First-principles data

Formula	System	Method	Remark	Result
α-cristobalite SiO2(101) surface with 4.9 OCH3 groups per nm²	reaction Mo(CO)6 → Mo(CO)5* + CO, surface cell area 1.63 nm²	HSE06-D3(BJ)//r2SCAN+rVV10	r2SCAN+rVV10 missed its lab check on barriers	transition-state energy (relative to the separated reactants) 0.89 eV
amorphous HfO2 with 6.7 OH per nm²	reaction Hf(NMe2)4 → HfC8H24N4(H)* (in which the surface's O-H bond parts, with what it took from the surface in brackets; Hf(NMe2)4 = tetrakis(dimethylamido)hafnium) at a full inhibitor layer of p-toluidine (bound by toluidine + OH* → C7H8N* + H2O; 4.2 per nm²), 1.19 nm² cell, gas at 10 Pa	transition-state theory on rev-vdW-DF2//r2SCAN+rVV10	not checked against measurements; a higher saddle may lie on the way; a product has no bond to the surface, and might desorb; one patch of a glass that a learned potential made; other bonds change too; with estimated vibrations	log10 of the reverse rate constant in s⁻¹ (250 °C) -2.3
bare (111) face of copper	HfCl4 adsorbed on a full inhibitor layer of imidazole (bound by imidazole → C3H3N2* + ½ H2; 6.1 per nm²), less one molecule per cell,, 1.48 nm² slab cell, gas phase at 10 Pa	transition-state theory on r2SCAN+rVV10	not checked against measurements; with estimated vibrations	log10 of the equilibrium fractional coverage by the intact molecule, ignoring reactions (250 °C) -4.9
clean TiN(100)	reaction Y(MeCp)3 → Y(MeCp)2* + MeCp* (Y(MeCp)3 = tris(methylcyclopentadienyl)yttrium) at a full inhibitor layer of butanethiol (bound by BuSH → C4H9S* + ½ H2; 5.6 per nm²), less one molecule per cell,, surface cell area 1.78 nm²	r2SCAN+rVV10	not checked against measurements; a surface atom is drawn up, over an unknown barrier; from a constrained structure, not a true saddle; its electronic state is in doubt; the reference layer relaxed to a lower form	transition-state energy (relative to the separated reactants) 7.05 eV; activation barrier (from the adsorbed state) 7.71 eV; shift of the transition-state energy by the inhibitor (inhibited less uninhibited surface, each at its best site) 7.68 eV
W(110), with half a layer of O in threefold hollows (2×1)	reaction MoO2Cl2 → MoO2Cl* + Cl* at a full inhibitor layer of (dimethylamino)trimethylsilane (bound by SiMe3(NMe2) → SiC3H9* + C2H6N*; 1.2 per nm²), 1.70 nm² cell, gas at 10 Pa	transition-state theory on r2SCAN+rVV10	not checked against measurements; an unconfirmed saddle; the product can fall back, so it assumes a further step that takes 1 s; with estimated vibrations	log10 of the net rate per site in s⁻¹, ignoring competing reactions (250 °C) 2.4; log10 of the net rate per site in s⁻¹, ignoring competing reactions (400 °C) 1.9; log10 of the net rate per site in s⁻¹, ignoring competing reactions (550 °C) 1.0
a-TiO2, 4.1 OH·nm⁻², with O-Ru(C5H5)* from ruthenocene (O-H* + RuCp2 → O-Ru(C5H5)* + CpH)	reaction Ru(C5H5)* + H2 → RuH(C5H5)* + H* (with that H on an atom that held the fragment), surface cell area 1.46 nm²	r2SCAN+rVV10	not checked against measurements; a lower path may exist; includes a rearrangement of the surface; one patch of a glass that a learned potential made	activation barrier (from the adsorbed state) 1.08 eV
2×1-reconstructed Ge(100) with both atoms of each dimer terminated by one H apiece	reaction Ge-H* + HfCl4 → Ge-HfCl3* + HCl, surface cell area 1.28 nm²	ωB97M-V//r2SCAN+rVV10	r2SCAN+rVV10 missed its lab check on barriers	activation barrier (from the adsorbed state) 1.71 eV; transition-state energy (relative to the separated reactants) 1.04 eV
bare cubic TaN(100), distorted	butanal adsorbed, surface cell area 1.54 nm²	transition-state theory on rev-vdW-DF2//r2SCAN+rVV10	not checked against measurements; a bond of the adsorbed molecule is much longer than in the gas; its electronic state is in doubt; the ideal slab's distortion is peculiar to this cell	Arrhenius activation energy of molecular desorption (250 °C) 2.22 eV; log10 of the rate constant of molecular desorption in s⁻¹ (150 °C) -7.1; log10 of the rate constant of molecular desorption in s⁻¹ (250 °C) -2.0; log10 of the rate constant of molecular desorption in s⁻¹ (350 °C) 1.4; log10 of the rate constant of molecular desorption in s⁻¹ (450 °C) 3.9
bare (0001) face of cobalt	dicarbonyl(cyclopentadienyl)cobalt adsorbed on a full inhibitor layer of aniline (bound by aniline → C6H6N* + ½ H2; 2.0 per nm²), surface cell area 1.47 nm²	transition-state theory on optB88-vdW//r2SCAN+rVV10	not checked against measurements; the inhibitors move aside, over an unknown barrier; with estimated vibrations	Arrhenius activation energy of molecular desorption (250 °C) 0.82 eV; log10 of the rate constant of molecular desorption in s⁻¹ (150 °C) 7.4; log10 of the rate constant of molecular desorption in s⁻¹ (250 °C) 9.3; log10 of the rate constant of molecular desorption in s⁻¹ (350 °C) 10.5
bare (0001) face of ruthenium	reaction RuO4 → RuO3* + O* at a full inhibitor layer of (dimethylamino)dimethyl(octyl)silane (bound by SiMe2(nOct)(NMe2) → SiC12H28N* + ½ H2; 1.9 per nm²), surface cell area 1.57 nm²	r2SCAN+rVV10	not checked against measurements	reaction energy (from the separated reactants to the adsorbed products) -5.48 eV
bare W2N(001) with the tetragonal β-Mo2N structure	reaction MoCl5 → MoCl3* + Cl* + Cl* (in which further bonds part too), 1.46 nm² slab cell, gas phase at 10 Pa	transition-state theory on rev-vdW-DF2//r2SCAN+rVV10	this method missed its lab check on sticking probabilities; its electronic state is in doubt; the slab has a lower form	Arrhenius activation energy of the reaction from the adsorbed state (250 °C) 0.38 eV; log10 of the rate constant of the reaction from the adsorbed state in s⁻¹ (250 °C) 9.3; log10 of the forward rate per site in s⁻¹, ignoring the reverse reaction (250 °C) 4.1
amorphous Al2O3 with 7.2 OH per nm², carrying the product of O-H* + MoCp2H2 → O-MoH2(C5H5)* + CpH	reaction MoH2(C5H5)* + H2 → MoH3(C5H5)* + H* (with that H on an atom that held the fragment), surface cell area 1.11 nm²	HSE06-D3(BJ)//r2SCAN+rVV10	not checked against measurements; one patch of a glass that a learned potential made; the slab has a lower form	activation barrier (from the adsorbed state) 1.07 eV; transition-state energy (relative to the separated reactants) 0.94 eV; reaction energy (from the separated reactants to the adsorbed products) 0.37 eV
disordered RuO2 layer on Ru(0001), with 3.8 OH per nm² (a model of ruthenium's native oxide)	tetrakis(dimethylamido)hafnium adsorbed on a full inhibitor layer of bis(dimethylamino)dimethylsilane (bound by SiMe2(NMe2)2 + H* → SiC4H12N* + C2H7N; 1.9 per nm²), 1.57 nm² cell, gas at 10 Pa	transition-state theory on r2SCAN+rVV10	not checked against measurements; a surface atom is drawn up, over an unknown barrier; one patch of a glass that a learned potential made; with estimated vibrations	log10 of the equilibrium fractional coverage by the intact molecule, ignoring reactions (250 °C) -8.3
amorphous WO3 with 4.1 OH per nm² (a model of tungsten's native oxide), carrying the product of O-H* + Mo(cht)(CO)3 → O-Mo(CO)3(cht·H)*	H2 adsorbed, 1.46 nm² cell	r2SCAN+rVV10	one patch of a glass that a learned potential made; the precursor's own reaction is doubtful	change in the cell's dipole moment on adsorption (positive if its positive end points outward) 0.00 e Å; zero-point correction to the adsorption energy 0.04 eV; harmonic entropy of adsorption (250 °C, 1 bar) -65 J/(mol K)
clean NiSi(010) facet (space group No. 62 in the Pnma setting, shortest lattice vector b)	reaction Hf(NMe2)4 → C8H23HfN4* + H* (by C-H scission; Hf(NMe2)4 = tetrakis(dimethylamido)hafnium) at a full inhibitor layer of aniline (bound by aniline → C6H6N* + H*; 2.7 per nm²), 1.13 nm² slab cell, gas phase at 10 Pa	transition-state theory on r2SCAN+rVV10	not checked against measurements; assumes that the H is carried off; the slab has a lower form; with estimated vibrations	log10 of the net rate per site in s⁻¹, ignoring competing reactions (150 °C) -14.0; log10 of the net rate per site in s⁻¹, ignoring competing reactions (250 °C) -12.9; log10 of the net rate per site in s⁻¹, ignoring competing reactions (350 °C) -12.1
a-Si3N4 with 4.3 NH2/nm² and 4.3 NH/nm²	reaction N-H* + SiCl4 → N-SiCl3* + HCl, 1.16 nm² slab cell, gas phase at 10 Pa	transition-state theory on rev-vdW-DF2//r2SCAN+rVV10	this method missed its lab check on sticking probabilities; a lower path may exist; an adduct forms first, over the path's highest saddle; includes a surface proton's move; its edge-sharing tetrahedra may be unusually reactive; one patch of a glass that a learned potential made; the adsorbed by-product has given its proton to another atom; the slab has a lower form	log10 of the net rate per site in s⁻¹, ignoring competing reactions (150 °C) 1.3; log10 of the net rate per site in s⁻¹, ignoring competing reactions (250 °C) 1.0; log10 of the net rate per site in s⁻¹, ignoring competing reactions (350 °C) 0.9; log10 of the net rate per site in s⁻¹, ignoring competing reactions (450 °C) 0.8
bare (111) face of iridium	reaction Ru(tmm)(CO)3 → C7H5O3Ru* + H* (by C-H scission; Ru(tmm)(CO)3 = tricarbonyl(trimethylenemethane)ruthenium) at a full inhibitor layer of aniline (bound by aniline → aniline*; 1.3 per nm²), less one molecule per cell,, 1.59 nm² slab cell, gas phase at 10 Pa	transition-state theory on r2SCAN+rVV10	not checked against measurements; with estimated vibrations	Arrhenius activation energy of the reaction from the adsorbed state (250 °C) 0.06 eV; log10 of the prefactor of the reaction from the adsorbed state in s⁻¹ (250 °C) 13.1; log10 of the rate constant of the reaction from the adsorbed state in s⁻¹ (250 °C) 12.5; log10 of the reverse rate constant in s⁻¹ (250 °C) 9.2; log10 of the reaction probability per collision (250 °C) 0.0
hydrogen-passivated Si0.5Ge0.5(100)-(2×1) surface with a single H on every dimer atom	reaction RuCp2 → Ru(C5H5)* + C5H5* (RuCp2 = bis(cyclopentadienyl)ruthenium), 1.22 nm² slab cell, gas phase at 10 Pa	transition-state theory on HSE06-D3(BJ)//r2SCAN+rVV10	r2SCAN+rVV10 missed its lab check on sticking probabilities; a lower path may exist; one random arrangement of the alloy; other bonds change too; the saddle covers only part of the step; with estimated vibrations	log10 of the rate constant of the reaction from the adsorbed state in s⁻¹ (250 °C) -16.2
bare (110) face of molybdenum	reaction MoCl5 → MoCl4* + Cl* at a full inhibitor layer of octylphosphonic acid (bound by OctPO3H2 → PC8H18O3* + ½ H2; 5.9 per nm²), 1.54 nm² slab cell, gas phase at 10 Pa	transition-state theory on rev-vdW-DF2//r2SCAN+rVV10	not checked against measurements; from a constrained structure, not a true saddle; the adsorbed precursor is ionized, so this holds only at about one per cell; with estimated vibrations	log10 of the rate constant of the reaction from the adsorbed state in s⁻¹ (400 °C) -51.0
bare Ta(110)	reaction Ru(EtCp)2 → Ru(EtCp)* + EtCp* (Ru(EtCp)2 = bis(ethylcyclopentadienyl)ruthenium), 1.23 nm² cell	RPBE//r2SCAN+rVV10	not checked against measurements	reaction energy (from the separated reactants to the adsorbed products) -2.55 eV
amorphous Si2N2O slab bearing NH2 (1.7 nm⁻²), OH (3.4 nm⁻²) and NH (3.4 nm⁻²)	reaction N-H* + Hf(NMe2)4 → N-Hf(NMe2)3* + HNMe2 (Hf(NMe2)4 = tetrakis(dimethylamido)hafnium) at a full inhibitor layer of (dimethylamino)trimethylsilane (bound by SiMe3(NMe2) + H* → SiC3H9* + C2H7N; 2.5 per nm²), less one molecule per cell,, 1.18 nm² slab cell, gas phase at 10 Pa	transition-state theory on r2SCAN+rVV10	not checked against measurements; its edge-sharing tetrahedra may be unusually reactive; one patch of a glass that a learned potential made; the slab has a lower form; with estimated vibrations	log10 of the net rate per site in s⁻¹, ignoring competing reactions (150 °C) -16.6; log10 of the net rate per site in s⁻¹, ignoring competing reactions (250 °C) -15.2; log10 of the net rate per site in s⁻¹, ignoring competing reactions (350 °C) -14.2
bare CoSi2(111), ending in a Si-Co-Si trilayer	reaction [C4H9S]* + Hf(NMe2)4 → NMe2* + [C4H9S]Hf(NMe2)3 (Hf(NMe2)4 = tetrakis(dimethylamido)hafnium) at a full inhibitor layer of butanethiol (bound by BuSH → C4H9S* + H*; 3.6 per nm²), less one molecule per cell,, 1.10 nm² cell	rev-vdW-DF2//r2SCAN+rVV10	not checked against measurements	transition-state energy (relative to the separated reactants) 0.61 eV; activation barrier (from the adsorbed state) 1.60 eV; reaction energy (from the separated reactants to the adsorbed products) 0.56 eV; reaction energy (from the separated reactants to the separated products) 0.45 eV